Simulation summary

Ta₅N₆ in No. 193, substitutional Pd impurity at the N site | r2SCAN meta-GGA | q_Bader(Pd) -0.43 e | atomic magnetic moment of palladium 0 Bohr magnetons | relaxation volume ΔV_rel 6.7 Å^3 | d_min(Pd-N) 2.36 Å | d_min(Pd-Ta) 2.56 Å
NiSi2 in Fm-3m, Pd on Ni's site | r2SCAN meta-GGA | q_Bader(Pd) -1.40 e | atomic magnetic moment of palladium 0 Bohr magnetons | relaxation volume ΔV_rel 9.2 Å^3 | d_min(Pd-Si) 2.44 Å
zirconium diboride in No. 191, substitutional Pd impurity at the Zr site | r2SCAN meta-GGA | q_Bader(Pd) -0.07 e | atomic magnetic moment of palladium 0 Bohr magnetons | relaxation volume ΔV_rel -0.1 Å^3 | d_min(Pd-B) 2.31 Å
TaN in P-6m2, cleavage through a sheet of Pd on Ta sites in the (10-10) plane, WC-type structure, 2.95 Pd per nm² or 1 per 4 primitive cells of the plane, neutral cell, cut between atomic planes 1.70 Å apart, with N outermost on one side and Ta on the other, with Pd in the crystal before cleaving | r2SCAN meta-GGA (remark: r2SCAN probably overstates the clean faces' magnetism) | q_Bader(Pd) -0.01 e | d_min(Pd-N) 2.379 Å | dilation normal to the plane of the sheet 0.04 Å
niobium metal in No. 229, substitutional Pd | r2SCAN meta-GGA | q_Bader(Pd) -1.37 e | atomic magnetic moment of palladium 0 Bohr magnetons | relaxation volume ΔV_rel -3.8 Å^3 | d_min(Pd-Nb) 2.87 Å
HfN in Fm-3m, Pd on N's site | r2SCAN meta-GGA | q_Bader(Pd) -1.74 e | atomic magnetic moment of palladium 0 Bohr magnetons | relaxation volume ΔV_rel 15.5 Å^3 | d_min(Pd-Hf) 2.47 Å
niobium monocarbide in No. 225, substitutional Pd impurity at the Nb site | r2SCAN meta-GGA | q_Bader(Pd) 0.44 e | atomic magnetic moment of palladium 0 Bohr magnetons | relaxation volume ΔV_rel 0.2 Å^3 | d_min(Pd-C) 2.29 Å
MoSi2 in I4/mmm, Pd on Mo's site | r2SCAN meta-GGA | q_Bader(Pd) -0.63 e | atomic magnetic moment of palladium 0 Bohr magnetons | relaxation volume ΔV_rel 2.2 Å^3 | d_min(Pd-Si) 2.64 Å | d_min(Pd-Mo) 3.22 Å
titanium disilicide in No. 63, Pd diffusion via vacancies, on Ti's site, paired with a vacancy of Ti, axes a < c < b | r2SCAN meta-GGA | Bader charge on Pd in the most stable configuration -0.79 e | magnetic moment of Pd in the lowest-energy state 0 Bohr magnetons | relaxation volume in the lowest-energy state -0.6 Å^3 | closest Pd-Si contact in the lowest-energy structure 2.37 Å | closest Pd-Ti contact in the lowest-energy structure 3.05 Å